At the DFT (r2SCAN) level, the (11-1) surface of ordered BeSiAs1.5P0.5 (C2) (top layer BeAs, then SiAs, from the bulk band edges) shows an ionization potential of 5.41 eV.
According to r²SCAN+rVV10, the (100) surface of SnP2O6 (P21/c) (top layer Sn, then O, from the bulk band edges) has an ionization potential of 6.72 eV.
According to r²SCAN+rVV10, the (110) surface of Al2Sr5As6 (Pbam) (top layer Al, then As, from the bulk band edges) has an ionization potential of 4.38 eV.
At the hybrid DFT (HSE06) level, the (10-10) surface of Ba5Ta4O15 (P-3m1) (ending in half a plane of O over Ba2TaO2, from the bulk band edges) shows an ionization potential of 6.32 eV.